r²SCAN+rVV10 run on KSrPS4 (space group Pnma) finished: net magnetic moment = 0.0 μB/atom
r²SCAN run on alpha-quartz beryllium fluoride finished: net magnetic moment = 0.0 μB/atom
r²SCAN+rVV10 run on RbH3P2O6 (space group P-1, no. 2), (11-1)-oriented surface finished: surface energy = 0.3 J/m2
r²SCAN run on elpasolite ScKCs2Cl6 finished: density = 2.87 g/cm³, energy above competing phases = -9 meV/atom, cohesive energy = 3.82 eV/atom
r²SCAN0 run on Sr4Bi2O (space group I4/mmm) finished: volume = 31 Å³/atom
HSE run on ordered Ba0.5Sr0.5F2 (space group I41/amd, no. 141) finished: calculated band gap = 8.8 eV
r²SCAN run on FePd6Bi (space group P4/mmm), (111) surface finished: surface energy = 1.4 J/m2
r²SCAN run on Pd3Pr2P4 (space group P-4m2, no. 115) finished: shear modulus = 61 GPa, Young's modulus = 157 GPa
r²SCAN run on SnAu2Pd5 (space group I4/mmm, no. 139) finished: calculated band gap = 0.0 eV
HSE run on CrAlFeO4 (space group Imma, no. 74) finished: calculated band gap = 2.9 eV
PBEsol+DMFT at 600 K run on Ruddlesden-Popper MnSr2O4 finished: magnetic ions' share of the states at the poorer edge of the gap by DMFT, taken as 0 if there is no gap or a wide band sets it = 59 %, mean lasting moment of the Mn atoms by DMFT = 2.94 μB
r²SCAN run on Ba2Mg3H10 (space group C2/m) finished: volume = 13 Å³/atom
AFQMC on cohesion (against r²SCAN) run on InTl2LiF6 (space group Fm-3m, no. 225) finished: correction by AFQMC to the cohesive energy = 0.04 eV per atom
r²SCAN run on SrI2 (strontium iodide) (space group Pnma, no. 62) finished: formation energy = -2.0 eV/atom; vs lab value: SrI2 (Pbca): formation enthalpy = -570 kJ/mol (298 K)
HSE run on Ba4SbAsO (space group I4mm, no. 107) finished: calculated least direct gap = 1.20 eV
r²SCAN run on Ni2CoTa (space group Pmmn, no. 59) finished: volume = 12 Å³/atom